Relaxed structures from a DFT study of Au at the Σ5 (210)[001] symmetric tilt grain boundary in bcc Mo

They can include metastable forms and reference structures, such as a clean host or a free molecule. Learned potentials proposed many of the starting structures, and made any amorphous part.

A slab (AuMo145), relaxed in r2SCAN with the first 21 atoms held:
146
Lattice="12.6031 0 0 0 7.0453 0 0 0 38.36" pbc="T T F"
Mo 2.376 6.385 17.696
Mo 5.518 6.445 17.735
Mo 8.611 6.407 17.716
Mo 11.773 6.369 17.674
Mo 0.765 4.234 18.107
Mo 3.894 4.19 18.112
Mo 7.087 4.167 18.13
Mo 10.257 4.192 18.113
Mo 11.947 1.785 18.876
Mo 1.913 1.766 19.008
Mo 9.458 1.677 19.153
Mo 4.397 1.759 19.28
Mo 6.964 1.787 19.431
Mo 2.398 4.194 20.187
Mo 5.528 4.236 20.19
Mo 8.638 4.195 20.188
Mo 11.805 4.174 20.171
Mo 0.776 6.447 20.563
Mo 3.915 6.391 20.597
Mo 7.118 6.372 20.633
Mo 10.282 6.41 20.575
Mo 5.481 4.864 6.501
Mo 8.651 4.862 6.497
Mo 0.768 2.694 7.139
Mo 3.972 2.866 7.113
Mo 7.067 2.871 7.061
Mo 10.162 2.869 7.11
Mo 2.329 0.793 7.703
Mo 5.486 0.787 7.721
Mo 8.65 0.787 7.717
Mo 11.809 0.794 7.7
Mo 7.067 5.639 8.32
Mo 3.933 5.658 8.335
Mo 10.203 5.66 8.33
Mo 0.767 5.751 8.42
Mo 2.341 3.554 9.048
Mo 11.796 3.555 9.044
Mo 5.494 3.531 9.12
Mo 8.642 3.531 9.116
Mo 0.767 1.429 9.795
Mo 3.904 1.417 9.778
Mo 7.067 1.399 9.782
Mo 10.232 1.417 9.771
Mo 2.331 6.35 10.46
Mo 5.479 6.35 10.503
Mo 8.656 6.35 10.497
Mo 11.806 6.351 10.455
Mo 0.767 4.241 11.177
Mo 3.912 4.249 11.189
Mo 10.224 4.25 11.18
Mo 7.067 4.251 11.216
Mo 2.347 2.129 11.891
Mo 5.497 2.129 11.915
Mo 8.637 2.128 11.91
Mo 11.792 2.128 11.886
Mo 0.77 0.018 12.575
Mo 3.926 0.022 12.604
Mo 7.066 0.027 12.629
Mo 10.208 0.021 12.59
Mo 2.347 4.964 13.306
Mo 5.496 4.955 13.329
Mo 8.637 4.955 13.322
Mo 11.793 4.964 13.296
Mo 0.768 2.857 13.96
Mo 3.921 2.855 13.999
Mo 7.067 2.85 14.026
Mo 10.214 2.857 13.978
Mo 2.351 0.713 14.714
Mo 5.496 0.711 14.736
Mo 8.633 0.708 14.724
Mo 11.792 0.713 14.699
Mo 0.769 5.675 15.411
Mo 3.923 5.681 15.441
Mo 10.214 5.675 15.427
Mo 7.065 5.685 15.47
Mo 5.485 3.545 16.111
Mo 8.66 3.547 16.102
Mo 2.324 3.555 16.086
Mo 11.808 3.551 16.071
Mo 0.764 1.406 16.666
Mo 10.239 1.411 16.7
Mo 3.874 1.421 16.769
Mo 7.082 1.432 16.865
Mo 11.808 1.435 21.442
Mo 2.418 1.423 21.524
Mo 5.529 1.409 21.631
Mo 8.657 1.415 21.605
Mo 0.803 3.542 22.179
Mo 7.088 3.548 22.227
Mo 3.967 3.558 22.215
Mo 10.235 3.554 22.199
Mo 11.829 5.687 22.836
Mo 2.369 5.683 22.861
Mo 5.522 5.676 22.887
Mo 8.68 5.678 22.875
Mo 0.795 0.713 23.563
Mo 3.941 0.712 23.581
Mo 7.102 0.715 23.61
Mo 10.262 0.71 23.568
Mo 2.37 2.853 24.296
Mo 5.525 2.863 24.34
Mo 8.678 2.859 24.326
Mo 11.829 2.852 24.278
Mo 0.795 4.948 24.956
Mo 3.945 4.967 24.998
Mo 7.102 4.96 24.993
Mo 10.255 4.963 24.988
Mo 2.364 0.025 25.697
Mo 5.525 0.026 25.719
Mo 8.68 0.024 25.712
Mo 11.833 0.025 25.682
Mo 0.797 2.139 26.397
Mo 3.946 2.12 26.397
Mo 7.102 2.137 26.42
Mo 10.254 2.119 26.391
Mo 11.826 4.25 27.089
Mo 2.372 4.252 27.096
Mo 5.529 4.253 27.128
Mo 8.674 4.252 27.122
Mo 0.797 6.345 27.768
Mo 7.101 6.348 27.817
Mo 3.962 6.356 27.838
Mo 10.239 6.354 27.831
Mo 2.373 1.411 28.528
Mo 5.536 1.418 28.54
Mo 8.667 1.417 28.535
Mo 11.826 1.41 28.523
Mo 0.799 3.539 29.197
Mo 3.952 3.531 29.186
Mo 10.249 3.53 29.18
Mo 7.1 3.578 29.261
Mo 2.398 5.671 29.925
Mo 11.802 5.67 29.921
Mo 5.527 5.674 29.984
Mo 8.675 5.673 29.981
Mo 0.798 0.731 30.584
Mo 3.962 0.836 30.616
Mo 7.101 0.757 30.558
Mo 10.238 0.836 30.611
Mo 2.355 2.845 31.213
Mo 11.844 2.842 31.21
Mo 5.468 2.87 31.206
Mo 8.732 2.868 31.203
Mo 3.85 4.861 31.786
Mo 10.35 4.862 31.781
Au 0.797 5.071 32.129
